Calculated properties

When La2Mn3Cu9P7 (10-10) (#174) is calculated with r²SCAN, the surface energy is 1.13 J/m2.
We ran r2SCAN+rVV10 on SnTe2 (01-12) (#164) and found that its surface energy is 0.24 J/m2.